| Formula | Symmetry | Functional | Remark | Result |
|---|---|---|---|---|
| monoclinic Rb2CuV2O4(PO4)2 | P21/c | r2SCAN | - | saturation magnetisation μ_0M_s 0.043 T |
| monoclinic Ca2NiWO6 (calcium nickel tungsten oxide) | P21/c | r²SCAN+U | - | mean Bader atomic volume of calcium 11.3 Å³; mean Bader atomic volume of nickel 8.7 Å³; mean Bader atomic volume of tungsten 8.4 Å³; mean Bader atomic volume of oxygen 12.5 Å³ |
| HfCu8Au3 | R3m | r2SCAN | - | reflectance (λ = 450 nm) 60 %; reflectance (λ = 550 nm) 58 %; reflectance (λ = 633 nm) 58 %; reflectance (λ = 650 nm) 59 % |
| orthorhombic CaMo2O4 (calcium molybdenum oxide) | Pmmn | r²SCAN+U | - | B/G 2.56; longitudinal wave speed cL 5.65 km s⁻¹; transverse sound velocity 2.86 km s⁻¹; Debye velocity 3.21 km s⁻¹; ΘD 402 K; glass limit of κ_lat 1.1 W/m·K |
| monoclinic Ir4Ge5 (iridium germanide) | P21/m | r2SCAN | - | C46 4.3 GPa |
| tetragonal Y2RuPd3Si4 (yttrium ruthenium palladium silicide) | P-4m2 | r2SCAN | metallic, and in good metals electrons carry most of the heat | B/G 1.94; longitudinal wave speed cL 6.02 km s⁻¹; transverse sound velocity 3.33 km s⁻¹; Debye velocity 3.71 km s⁻¹; ΘD 432 K; glass limit of κ_lat 1.1 W/m·K |
| hexagonal RaTcO3 (radium technetium oxide) | P63/mmc | r2SCAN | - | VB1–VB2 splitting in the spin channel of the VBM 0.00 eV |
| Mg2InWO6 | P1 | r²SCAN+U | - | rigidity modulus 79.6 GPa; Young's modulus (Y) 206 GPa; lateral contraction ratio ν 0.29; mass density 6.59 g/cm^3; modulus of hydrostatic compression 167 GPa; universal anisotropy index A^U 0.08 |
| orthorhombic Gd2OsB6 (gadolinium osmium boride) | Pbam | r2SCAN | - | 2p-projected electron count per B site in the occupied bands 2.4; centre of gravity of the occupied B 2p states with respect to the Fermi energy -4.39 eV |
| monoclinic intermetallic Ca3Ag2Au4 | C2/m | r2SCAN | - | mean Bader atomic volume of calcium 14.1 Å³; mean Bader atomic volume of silver 23.4 Å³; mean Bader atomic volume of gold 28.8 Å³ |
| tetragonal Ba5Ca2Nb3O15 (barium calcium niobium oxide) | I4/m | r2SCAN | - | Nb–O nearest-neighbor distance 1.90 Å; Ca–O nearest-neighbor distance 2.27 Å; Ba–O nearest-neighbor distance 2.78 Å |
| tetragonal Ga2BiAs (gallium bismuth arsenide) | I-42d | r²SCAN+rVV10 | - | mean Bader atomic volume of gallium 19.6 Å³; mean Bader atomic volume of bismuth 37.6 Å³; mean Bader atomic volume of arsenic 29.7 Å³ |
| NiSe2 | P-3m1 | r²SCAN+rVV10 | - | ε1 at 633 nm -6.0; optical dielectric constant (imaginary part, 633 nm) 24 |
| LiBrF6 | C2/m | r²SCAN+rVV10 | - | E above hull 58 meV per atom; cohesive energy Ec 2.57 eV per atom; mass density 3.42 g/cm^3 |
| tetragonal BaPtSnSi2 (barium platinum tin silicide) | I4mm | r2SCAN | - | rigidity modulus 45.5 GPa; Young's modulus (Y) 116 GPa; lateral contraction ratio ν 0.27; mass density 7.57 g/cm^3; modulus of hydrostatic compression 84.7 GPa; universal anisotropy index A^U 0.05 |
| orthorhombic Cs4U2V2O13 (cesium uranium vanadium oxide) | Pmmn | r2SCAN | - | hole effective mass along [010] 3.3 m_0; mh* along c 4.8 m_0; mh* along a 5.8 m_0 |